Simulation summary

At the SevenNet-0 (machine-learned potential) level, the (110) surface of Nb2 W3 (No. 12) (4.3 Å film) shows a surface energy γ of 3.09 J m⁻².